Computed values

We ran HSE06 on the La–N complex ($\mathrm{La_{Hf}}$–$\mathrm{N_{O}}$) in hafnium zirconate (Pc) (polar orthorhombic phase, Hf and Zr in alternate (001) planes, charge +1, spin 1/2, on the O site with 2 Hf and 2 Zr at a mean 2.19 Å, about C1 symmetry, nucleus: O with 1 N at 1.36 Å, 1 Hf at 2.27 Å and 2 Zr at 2.35 to 2.38 Å, 1.36 Å from the atom with the most spin) (remark: this charge is never the stable one) and found that its p contribution to the site's PAW-sphere spin magnetisation is 0.176 electrons.

We ran ωB97X-D3(BJ) on the gas-phase ligand exchange Mo(N(CH$_3$)$_2$)4 + Si$_2$H$_6$ → MoH(N(CH$_3$)$_2$)3 + CH$_3$N(CH$_3$)SiH$_2$SiH$_3$ and found that its entropy of reaction at 298 K and 1 bar is 65.7 J/(mol K) and its zero-point energy difference (products minus reactants) is -3.5 kJ mol⁻¹.

When the polar Pca2₁ phase of Hf$_{0.25}$Zr$_{0.75}$O$_2$ with 12.5 cat.% Y and compensating vacancies on 3.12% of O sites (stress-free, single Zr$_{21}$Hf$_7$Y$_4$O$_{62}$ special quasirandom structure, lowest-barrier path found without constraints for polarization reversal in 32 formula units) is calculated with HSE06 on r2SCAN+rVV10 geometries (remark: a more distorted form of the stress-free polar phase is lower), the calculated energy gap (at the transition state) is 5.40 eV.

We ran HISS on a dangling bond of N3≡Si• type near the Si$_3$N$_4$ interface with both polar faces of Al$_{0.25}$Ga$_{0.75}$N (5.1 Å into the amorphous Si3N4 from interface 2, the N face, (000-1), of Al0.25Ga0.75N against Si3N4, total charge 0, reaction: among the atoms of Si-H + NH3, a step that breaks Si-H, Si-H and N-H and forms Si-H, Si-H and H-N) (remark: one path at one site in one model; a more direct path may be much lower; not checked against measurements) and found that its transition-state energy relative to the isolated neutral passivated site and gas-phase NH$_3$ is 2.51 eV.